Computed values

MgV<sub>2</sub>Se<sub>4</sub> (space group C2/m) by SOGGA -> near-Fermi-level density of states (DOS, window half-width ≈ 0.2 eV) 0.470 states/eV per atom
NbW (space group Cmmm) by AM05 -> near-Fermi-level density of states (DOS, window half-width ≈ 0.2 eV) 0.666 states/eV per atom, mean carrier speed at the Fermi energy 7.116 10⁵ m/s
TiPdGe (space group P-62m), +1% uniaxial strain along [11-20] by DFT-PBEsol -> near-Fermi-level density of states (DOS, window half-width ≈ 0.2 eV) 0.528 states/eV per atom, E<sub>strain</sub> 0.611 meV atom⁻¹, stress along the uniaxial loading direction (positive for tension) 1.520 GPa
Ag2InSnSb2 (space group R3m), -2.25% uniaxial strain along [0001] by HSEsol -> near-Fermi-level density of states (DOS, window half-width ≈ 0.2 eV) 0.276 states/eV per atom, E<sub>strain</sub> 1.358 meV atom⁻¹, stress along the uniaxial loading direction (positive for tension) -0.760 GPa